{"formula": "Si vacancy near the interface of a HfO2/SiO2 stack on Si(110)", "case": "0.6 Å into the Si from interface 4, the lower (110) face of Si against SiO2, at a site bonded to 1 O + 3 Si, Fermi level at the VBM of Si, against Si", "xc": "HSE06", "remark": "one site in one model; the defect moves or rebonds away from this site; includes a wider rearrangement of the stack; not converged with the cell's size; not checked against measurements", "E_f (q = -2) [eV]": 5.62}
{"formula": "an adatom of Ge on free-standing monolayer h-BN", "xc": "r2SCAN+rVV10", "remark": "the conduction band edge is a weakly bound state; such values missed their lab check", "(+2/+1) defect level below the bottom of the conduction band [eV]": 7.02, "(+1/0) defect level below the bottom of the conduction band [eV]": 4.54, "(0/−1) defect level below the bottom of the conduction band [eV]": 0.81}
{"formula": "Ge dangling bond with three Ge back-bonds in the near-interface region of Ge(001) covered by GeO2", "case": "1.5 Å into the Ge from interface 2, total charge 0, reaction: Ge-H + HF → Ge-F + H2", "xc": "HISS", "remark": "one path at one site in one model; not checked against measurements", "activation energy of the reverse reaction [eV]": 1.80}
{"formula": "ferroelectric t-PbZr0.5Ti0.5O3(001) (P4mm) between (001)-oriented gold plates with no voltage across them", "case": "17 cation planes thick, ending in (Zr,Ti)O2, ordered alloy, fcc Au strained to fit the film, abrupt single-domain model, planes counted from the interface that the polarization points away from", "xc": "r2SCAN+rVV10", "remark": "not checked against measurements", "out-of-plane polar shift between the cation and anion sublattices at cation layer 7 [Å]": 0.32, "out-of-plane polar shift between the cation and anion sublattices at cation layer 8 [Å]": 0.42, "out-of-plane polar shift between the cation and anion sublattices at cation layer 9 [Å]": 0.32, "out-of-plane polar shift between the cation and anion sublattices at cation layer 10 [Å]": 0.42, "out-of-plane polar shift between the cation and anion sublattices at cation layer 11 [Å]": 0.32, "out-of-plane polar shift between the cation and anion sublattices at cation layer 12 [Å]": 0.42}